Q: What does transition-state theory on ωB97M-V//r²SCAN+rVV10 give for isopropoxodimethylaluminium adsorbed on a full inhibitor layer of aniline (bound by aniline + OH* → C6H6N* + H2O; 4.5 per nm²) on non-crystalline Al₂O₃ with 7.2 surface OH groups per square nanometer (1.11 nm² supercell, gas pressure 10 Pa) (remark: not checked against measurements; one patch of a glass that a learned potential made; the slab has a lower form; with estimated vibrations)?
A: The log10(equilibrium coverage) of the molecularly adsorbed species at 250 °C, as a fraction of sites and with reactions neglected is -8.5.

Task: estimate the transition-state theory on optB88-vdW//r²SCAN+rVV10 result for HfCl4 adsorbed on a full inhibitor layer of trimethoxy(propyl)silane (bound by Si(nPr)(OMe)3 + H* → SiC5H13O2* + CH4O; 2.5 per nm²), less one molecule per cell, on amorphous HfO2 with 6.7 OH per nm² (1.19 nm² cell, gas at 10 Pa) (remark: not checked against measurements; one patch of a glass that a learned potential made; with estimated vibrations).
Answer: log10(equilibrium coverage) of the molecularly adsorbed species at 250 °C, as a fraction of sites and with reactions neglected 0.0